DFT results

Q: What does MACE-MPA-0 (machine-learned potential) give for trigonal Pb2Ge5Si5 in P3m1?
A: The lowest zone-center optical phonon frequency (negative if imaginary) is 27.11 cm⁻¹.

Task: estimate the vdW-DF-C09 result for orthorhombic Pb4SSe3 in Pmm2 (remark: doubtful).
Answer: hole effective mass (harmonic mean over directions) 0.116 m0, modulus of rigidity (Hill average) 30.91 GPa, Young's modulus E in the Hill approximation 78.75 GPa and ν_VRH 0.274

Q: What does MACE-MPA-0 (machine-learned potential) give for orthorhombic Y2Sc3Al2InN8 in Pmm2 (shear strain of +1.8% between the [100] and [010] directions)?
A: The E_strain is 1.607 meV per atom and the shear stress component is 2.419 GPa.

Q: What does PBEsol give for tetragonal Zr5C2N3 in I4/mmm?
A: The enthalpy of formation is -1.57 eV atom⁻¹.

Task: estimate the HSE06 result for trigonal ZrSnSe4 in P-3m1 (with the lattice vectors of ZrSnS4).
Answer: calculated min. direct gap 1.404 eV

Task: estimate the GW (G₀W₀@PBE) result for rock-salt NaF in Fm-3m.
Answer: calculated min. direct gap 10.41 eV
Measurements on it find a band gap of 11.5 eV (approximate value).

Q: What does PBE give for a sheet of vanadium diselenide (in-plane εxx = εyy = +2%)?
A: The mean nearest-neighbour distance is 2.525 Å, the vertical distance between the top and bottom atoms is 3.167 Å, the shortest V–neighbor distance in the first coordination shell is 2.525 Å and the distance from vanadium to the furthest atom in its first coordination sphere is 2.525 Å.

Q: What does PBEsol give for AlZrCN in P4/mmm (+0.75% biaxial strain in the (001) plane)?
A: The lowest zone-center optical phonon frequency (negative if imaginary) is 124.3 cm⁻¹.

Q: What does revTPSS give for a sheet of WMoTe4 (in-plane εxx = εyy = -1.2%)?
A: The EA is 3.58 eV.

Task: estimate the r2SCAN result for tetragonal Pb2ZrHfO6 in P4/mmm.
Answer: calculated min. direct gap 2.881 eV

Task: estimate the PBEsol result for orthorhombic CaHfAsBr in Pmm2.
Answer: mass density 6.929 g/cm^3, mean nearest-neighbour distance 2.698 Å, unit cell dimension a 4.062 Å, cell parameter along the b axis 5.394 Å, lattice parameter c 4.084 Å and avg. NN distance at the Hf site (6 neighbors) 2.820 Å

Q: What does LAK give for Ge2SSe3 in C2 (remark: doubtful: it includes the strain energy of another functional's geometry)?
A: The enthalpy of formation is -0.34 eV atom⁻¹.

Q: What does PBE give for orthorhombic copper germanide in Pmmn (with the lattice vectors of Cu3Sn)?
A: The DOS near EF (about ±0.2 eV) is 0.319 states/eV per atom.

Task: estimate the r2SCAN result for ScAl3N4 in P-43m.
Answer: calculated min. direct gap 4.189 eV

Q: What does WC give for a sheet of V2GeO2?
A: The calculated band gap Eg is 0.00 eV.

Q: What does PET-OMAD-S (machine-learned potential) give for a sheet of W2Se3S (-2% biaxial strain in its plane)?
A: The lowest zone-center optical phonon frequency (negative if imaginary) is 97.18 cm⁻¹.